{"formula": "B2 AgF", "case": "conduction electrons", "xc": "HSE06 + SOC", "thermoelectric power at 600 K and a carrier density of 1e+18 cm⁻³ [μV/K]": -451, "thermoelectric power at 600 K and a carrier density of 1e+19 cm⁻³ [μV/K]": -257, "thermoelectric power at 600 K and a carrier density of 1e+20 cm⁻³ [μV/K]": -94}
{"formula": "Nb2Co2GaSb", "sg": "I-42d", "case": "holes", "xc": "HSE06 + SOC", "thermoelectric power at 600 K and a carrier density of 1e+18 cm⁻³ [μV/K]": 619, "thermoelectric power at 600 K and a carrier density of 1e+19 cm⁻³ [μV/K]": 422, "thermoelectric power at 600 K and a carrier density of 1e+20 cm⁻³ [μV/K]": 238, "thermoelectric power at 600 K and a carrier density of 1e+21 cm⁻³ [μV/K]": 118}
{"formula": "O8P2PbTi", "sg": "C2/c", "case": "conduction electrons", "xc": "r2SCAN + SOC", "thermoelectric power at 600 K and a carrier density of 1e+18 cm⁻³ [μV/K]": -778, "thermoelectric power at 600 K and a carrier density of 1e+19 cm⁻³ [μV/K]": -580, "thermoelectric power at 600 K and a carrier density of 1e+20 cm⁻³ [μV/K]": -381, "thermoelectric power at 600 K and a carrier density of 1e+21 cm⁻³ [μV/K]": -181}
{"formula": "BiCa2GaO6", "sg": "P21/c", "case": "free holes", "xc": "r2SCAN + SOC", "thermoelectric power at 600 K and a carrier density of 1e+18 cm⁻³ [μV/K]": 822, "thermoelectric power at 600 K and a carrier density of 1e+19 cm⁻³ [μV/K]": 624, "thermoelectric power at 600 K and a carrier density of 1e+20 cm⁻³ [μV/K]": 426, "thermoelectric power at 600 K and a carrier density of 1e+21 cm⁻³ [μV/K]": 234}
{"formula": "Ga2Se5", "sg": "I4/m", "case": "conduction electrons", "xc": "r2SCAN + SOC", "thermoelectric power at 600 K and a carrier density of 1e+18 cm⁻³ [μV/K]": -658, "thermoelectric power at 600 K and a carrier density of 1e+19 cm⁻³ [μV/K]": -461, "thermoelectric power at 600 K and a carrier density of 1e+20 cm⁻³ [μV/K]": -270, "thermoelectric power at 600 K and a carrier density of 1e+21 cm⁻³ [μV/K]": -106}
{"formula": "Be2SnSiP4", "sg": "I-4", "case": "electrons", "xc": "r2SCAN + SOC", "thermoelectric power at 600 K and a carrier density of 1e+18 cm⁻³ [μV/K]": -484, "thermoelectric power at 600 K and a carrier density of 1e+19 cm⁻³ [μV/K]": -292, "thermoelectric power at 600 K and a carrier density of 1e+20 cm⁻³ [μV/K]": -146, "thermoelectric power at 600 K and a carrier density of 1e+21 cm⁻³ [μV/K]": -82}
{"formula": "CuPSe4", "sg": "C2/c", "case": "conduction electrons", "xc": "r2SCAN + SOC", "remark": "The undoped crystal's own electrons and holes change the coefficient by 10 μV/K or more up to 10¹⁸ per cm³ at 600 K and up to 10¹⁹ at 900 K, and the second set's often at heavier doping and lower temperature too. Those values hang on the gap, and on giving electrons and holes the same relaxation time. r2SCAN usually makes a gap too narrow. HSE06 gives these bands a gap of 1.24 eV", "thermoelectric power at 600 K and a carrier density of 1e+18 cm⁻³ [μV/K]": -607, "thermoelectric power at 600 K and a carrier density of 1e+19 cm⁻³ [μV/K]": -498, "thermoelectric power at 600 K and a carrier density of 1e+20 cm⁻³ [μV/K]": -302, "thermoelectric power at 600 K and a carrier density of 1e+21 cm⁻³ [μV/K]": -117}
{"formula": "BiOSe", "sg": "I4/mmm", "case": "conduction electrons", "xc": "r2SCAN + SOC", "remark": "The undoped crystal's own electrons and holes change the coefficient by 10 μV/K or more up to 10¹⁸ per cm³ at 600 K and up to 10¹⁹ at 900 K, and the second set's often at heavier doping and lower temperature too. Those values hang on the gap, and on giving electrons and holes the same relaxation time. r2SCAN usually makes a gap too narrow. HSE06 gives these bands a gap of 0.86 eV", "thermoelectric power at 600 K and a carrier density of 1e+18 cm⁻³ [μV/K]": -331, "thermoelectric power at 600 K and a carrier density of 1e+19 cm⁻³ [μV/K]": -358, "thermoelectric power at 600 K and a carrier density of 1e+20 cm⁻³ [μV/K]": -178, "thermoelectric power at 600 K and a carrier density of 1e+21 cm⁻³ [μV/K]": -51}